PBEsol run on antipolar o-phase of Hf₀.₅Zr₀.₅O₂ with space group P 2_1/b 2_1/c 2_1/a (Pbca), clamped to the polar phase's (011) plane at +1% biaxial strain, in its own lowest orientation, one quasi-random Hf16Zr16O64 cell (remark: not checked against measurements) finished: total energy relative to the ferroelectric orthorhombic (Pca2_1) film = -9.6 meV per formula unit